gas-phase reaction e + MoBr(CO)3 → Mo(CO)3 + Br⁺ + 2e / PBE0-D3(BJ)//ωB97X-D3(BJ) (remark: not checked against measurements) / 0 K thermochemical limit for the reaction 14.80 eV